Calculated properties

* hexagonal Al2CO (P-6m2, No. 187), phosphorus replacing carbon (PC), 1 in 8: mBJ net spin magnetization integrated over the cell 1 μB, largest single-site spin moment (m_max) 0.065 μB
* (11-20)-oriented hexagonal ScAuGe surface (P63mc, No. 186), 6.5 Å film: DFT-PBE nearest-neighbor distance averaged over all atoms 2.682 Å, z_max − z_min of the slab's atomic positions 5.043 Å, shortest interatomic contact 2.606 Å
* orthorhombic HfTi2VO8 (Cmmm, No. 65), neutral vacant titanium site (Va_Ti), 24-atom cell: DFT-PBEsol net spin magnetization integrated over the cell 0.001 μB, largest single-site spin moment (m_max) 0.000 μB
* trigonal Si6GeSn5 (P3m1, No. 156), antimony replacing tin (SbSn) (site 5 of 5), 1 in 15: PET-OMat-S (machine-learned potential) energy of substitution 0.44 eV
* trigonal AlGaN2 (P3m1, No. 156), zinc replacing gallium (ZnGa), 1 in 9: DFT-r2SCAN unit-cell parameter a 3.142 Å, unit cell dimension c 5.122 Å, mean distance between the dopant and its 4 nearest neighbours 2.005 Å, relative change in volume per atom 0.289 %
* ZnO, thin (10-10)-oriented layer, about 11 Å thick, with Mg for the outermost Zn: HSE06@PBE electron affinity (EA) 3.82 eV
* cubic Al4Co3Ru (Im-3m, No. 229): DFT-r2SCAN average volume per atom 11.8 Å^3/atom
* ScBiSb2Se2Te4, two-dimensional (2D) nanosheet: DFT-PBE ionisation energy 5.26 eV
* CuInPI (I212121), Zn substituting for Cu, 1 in 8: DFT-PBE calculated maximum gap around the Fermi energy 0.258 eV, calculated energy gap between occupied and unoccupied states 0.000 eV
* (100)-oriented orthorhombic InSb surface (Imm2, No. 44), 8.4 Å film: DFT-PBE calculated VBM–CBM gap 0.00 eV [experiment: bulk InSb (zincblende, F-43m): band gap = 0.18 eV (298 K)]
* trigonal CoAgCuIn (P3m1, No. 156): MACE-MPA-0 (machine-learned potential) E_form 0.19 eV atom⁻¹
* CoNi3Si4, (100) film, about 8 Å thick (on the ordered crystal's own axes): PW91 D(E) averaged from about 0.2 eV below to about 0.2 eV above EF 0.477 states/eV per atom